Compound  Space group  Functional  Result
orthorhombic Ba2PdAuAl4  Amm2, No. 38  r2SCAN meta-GGA  unscreened Drude plasma frequency ħω_p 3.78 eV; minimum Drude plasma frequency over polarization directions 2.85 eV; position of the lowest plasmon resonance 10.89 eV; localized surface plasmon resonance quality factor −ε1/ε2 at 633 nm 0.16; solar absorptance αs (opaque) 45 %; visible light transmission (VLT) through a 10 nm film 40 %
hexagonal Ca3BN3  P6_3/m, No. 176  r2SCAN meta-GGA  electron effective mass 0.43 m0
tetragonal Ta14W  P4_2/mnm, No. 136  r2SCAN meta-GGA  bare plasma frequency ωpl 1.69 eV; RMS Fermi velocity 1.78 ×10⁵ m/s; bulk resistivity × electron mean free path 34.1 ×10⁻¹⁶ Ω m²; lowest plasma frequency ωp 1.64 eV; maximum plasma frequency 1.79 eV; resistivity × MFP along the best axis 31.4 ×10⁻¹⁶ Ω m²
DyNiAl2  Cmcm  r2SCAN meta-GGA  ⟨V_Bader⟩(Dy) 17.4 Å3; ⟨V_Bader⟩(Ni) 26.3 Å3; ⟨V_Bader⟩(Al) 13.3 Å3